First-principles data

Q: What does r2SCAN+rVV10 give for W(110) on Li3PO4(110) (lithiophosphate structure)?
A: The interfacial distance is 2.37 Å.

Task: estimate the r2SCAN+rVV10 result for R-3c Al2O3(0001) deposited on F-43m CuBr(111)A.
Answer: interface separation energy 0.76 J m⁻², d_min (film–substrate) 2.07 Å and interface dipole (ID) 0.29 eV

Q: What does r2SCAN+rVV10 with HSE06 band edges give for a R-3m PdCoO2(0001) contact on R-3m YOF(0001) (remark: this method failed a lab check: a barrier's change between two metals on one substrate)?
A: The ΦBn is 2.81 eV and the ΦBp is 3.85 eV.

Q: What does r2SCAN with HSE06 band edges give for AlN(10-10) covered by AuCu (remark: this method failed its lab check)?
A: The ΦBn is 3.19 eV and the ΦBp is 2.42 eV.

Task: estimate the r2SCAN+rVV10 with HSE06 band edges result for a film of Ir(001) on BN(0001) (layered boron nitride type).
Answer: ΦBn 4.12 eV

Q: What does DFT (r2SCAN) give for substitutional Pt on the Ti site at the C49-TiSi2(010)/Si0.5Ge0.5(001) interface (1.62×10¹⁴ per cm²) (remark: another sort of site lies lower; the Fermi level reaches a band edge; an idealized interface; this method failed its lab check)?
A: The electron SBH is 0.55 eV and the hole Schottky barrier height is 0.04 eV.

Task: estimate the HSE06 + SOC result for the Ge/AlGaAs (Al content 50%) heterojunction, (110) orientation, at the in-plane lattice constant of GaAs (remark: this method failed a lab check: barrier for electrons).
Answer: CBM of Al0.5Ga0.5As relative to Ge 0.316 eV

Q: What does r2SCAN+rVV10 with HSE06 band edges give for a film of Ti(0001) on matlockite-type LaOBr(001)?
A: The ΦBn is 1.19 eV.

Task: estimate the DFT (r2SCAN) result for ZnS(001) covered by TaS2.
Answer: interfacial energy 0.68 J m⁻²

Q: What does r2SCAN+rVV10 give for Pm-3m TmTl(110) deposited on Ia-3 Dy2O3(110)?
A: The d_min (film–substrate) is 2.13 Å and the interface dipole (ID) is 2.92 eV.

Task: estimate the HSE06 + SOC result for In0.6875Ga0.3125As/In0.5Al0.5As0.6875P0.3125 on InP(001).
Answer: CBM of In0.5Al0.5As0.6875P0.3125 relative to In0.6875Ga0.3125As 0.763 eV, VBM of In0.6875Ga0.3125As relative to In0.5Al0.5As0.6875P0.3125 0.390 eV, calculated band gap of In0.6875Ga0.3125As 0.477 eV and calculated band gap of In0.5Al0.5As0.6875P0.3125 1.630 eV

Task: estimate the r2SCAN with HSE06 band edges result for AlN(10-10) covered by TiGe2 (remark: this method failed its lab check).
Answer: ΦBn 2.17 eV and ΦBp 3.44 eV